amorphous Al2O3 surface with an OH density of 7.2 nm⁻², reaction O-H* + GaCl3 → O-GaCl2* + HCl at a full inhibitor layer of aniline (bound by aniline + OH* → C6H6N* + H2O; 4.5 per nm²), in-plane cell area 1.11 nm², pressure of the gas 10 Pa; transition-state theory on r2SCAN+rVV10 (remark: not checked against measurements; from a constrained structure, not a true saddle; one patch of a glass that a learned potential made; the slab has a lower form; the top may be a constrained point on the way into the layer; with estimated vibrations); Arrhenius activation energy of the reaction from the adsorbed state (250 °C) 1.58 eV; log10 of the prefactor of the reaction from the adsorbed state in s⁻¹ (250 °C) 13.1; log10 of the rate constant of the reaction from the adsorbed state in s⁻¹ (250 °C) -2.2; log10 of the reverse rate constant in s⁻¹ (250 °C) 1.6; log10 of the reaction probability per collision (250 °C) -15.8
wurtzite-type CoO(0001) surface with a bridging OH coverage of 5.7 nm⁻² (model of the native oxide of Co), reaction O-H* + Hf(NMe2)4 → O-Hf(NMe2)3* + HNMe2 (Hf(NMe2)4 = tetrakis(dimethylamido)hafnium) at a full inhibitor layer of butylphosphonic acid (bound by BuPO3H2 → PC4H10O3* + H*; 2.8 per nm²), in-plane cell area 1.40 nm², pressure of the gas 10 Pa; transition-state theory on rev-vdW-DF2//r2SCAN+rVV10 (remark: not checked against measurements; a surface atom is drawn up, over an unknown barrier; an unconfirmed saddle; other bonds change too; the true top may be higher; this method nearly closes the oxide's gap; with estimated vibrations); log10 of the rate constant of the reaction from the adsorbed state in s⁻¹ (250 °C) 10.9